DFT results

Q: What does revPBE give for Ge2SSe3 in C2, no. 5 (under biaxial strain of +1% in the (100) plane)?
A: The V/N is 30.7 A^3/atom.